DFT results

According to rVV10, an atomically thin sheet of CuSe₂Cl [P2₁/c] (5 layers) has a calculated smallest direct gap of 0.646 eV. Measurements on bulk CuSe2Cl (P21/c) find an optical gap of 1.6 eV (single crystal, 298 K, spectral reflectance). At the DFT-r2SCAN level, the (100) surface of Y2ScIn2 [P4/mbm] (11.7 Å film) shows a density of states within about 0.2 eV of the Fermi level of 0.948 states/eV per atom. At the HISS level, neutral nitrogen on the gallium site in Sc₃GaN [Pm-3m] (35-atom cell) shows a density of states within about 0.4 eV of the Fermi level of 0.437 states/eV per atom. At the DFT-HSE06 level, neutral antimony on the scandium site (11-fold site) in Sc₆IrSb₂ [P31m] (27-atom cell) shows a density of states within about 0.4 eV of the Fermi level of 0.589 states/eV per atom. According to DFT-HSE06, KRhSe₂ [C2/m] has a volume of 23 Å³/atom. According to rVV10, CaS₂O₆ [R3] (remark: doubtful) has a hole mass (harmonic mean over directions) of 1.986 m_e. According to DFT-r2SCAN, SrPt₂ZnGe (1 0 0) [I-4m2] (6.5 Å film) has a mean distance to the nearest neighbour of 2.632 Å, a distance between the film's outermost nuclei of 4.458 Å and a shortest distance between two atoms of 2.404 Å. According to HISS, neutral titanium on the zirconium site (site 2 of 2) in Zr₂Ti₃NbN₆ [Pmm2] (48-atom cell) has a density of states within about 0.4 eV of the Fermi level of 0.320 states/eV per atom. According to BEEF-vdW, Hf8Ti4Os3Ru [I4/mmm] has a density of states within about 0.4 eV of the Fermi level of 1.154 states/eV per atom. At the HISS level, Mg₅Ag₂Zn [Pbam] shows a density of states within about 0.4 eV of the Fermi level of 0.248 states/eV per atom. According to PET-OMat-S (machine-learned potential), CdIn₄Sb₄Se [Cm] (remark: doubtful) has a volume of 35 Å³/atom. According to DFT-r2SCAN, a neutral Ge vacancy (5-fold site) in SrMg4Ge3 [P4/mmm] (32-atom cell, from the pure elements) has a formation energy of 1.9 eV. At the DFT-PBEsol level, a substitutional lithium impurity at the palladium site in ErPdCu₄ [F-43m] (1 in 4) shows a lattice constant a of 6.970 Å, a mean distance from the doped site to its 16 nearest neighbours of 2.927 Å and a change in volume per atom of 0.682 %. According to optB86b-vdW, a substitutional boron impurity at the nitrogen site (next to 3 Mo and 3 Ru) in TiMo₂RuN₄ [P-3m1] (1 in 16) has a density of states within about 0.4 eV of the Fermi level of 0.582 states/eV per atom. At the OFR2 level, the (111) surface of vacancy-ordered double perovskite Cs2TeBr6 [Fm-3m] (18.8 Å film) (remark: doubtful: it includes the strain energy of another functional's geometry) shows a surface energy of 0.1 J/m2. According to r2SCAN+SOC, Mo substituting for Ti in Ti2GaN [P63/mmc] (1 in 16) has a substitution energy of 2.0 eV. At the r2SCAN+rVV10 level, Zr₃Ni₂Si₄ [C2/m] shows a density of states within about 0.4 eV of the Fermi level of 0.379 states/eV per atom. At the DFT-HSE06 level, the (110) surface of MnFe2Ni2 [P4/mmm] (5.2 Å film) shows a calculated band gap of 0.0 eV. According to r2SCAN+rVV10, Fe substituting for S in SO3 [P21/c] (1 in 8) (remark: doubtful) has a substitution energy of 1.9 eV. At the HISS level, MgLa₄Zn [P4/mmm] shows a density of states within about 0.4 eV of the Fermi level of 0.967 states/eV per atom. At the DFT-r2SCAN level, MgVO₃ [Cmcm] shows a lattice constant a of 5.252 Å, a lattice constant b of 10.10 Å and a lattice constant c of 5.226 Å. At the HISS level, Ti₂Pd₂In (1 0 0) [P4/mbm] (11.0 Å film) shows a calculated band gap of 0.0 eV. According to DFT-PBEsol, a substitutional carbon impurity at the boron site in CsB₃H₃ [Fm-3m] (1 in 24) (remark: doubtful) has a substitution energy of 2.6 eV. According to DFT-r2SCAN, Na₂Li₂PbSb₂ [R-3m] has a volume of 26 Å³/atom.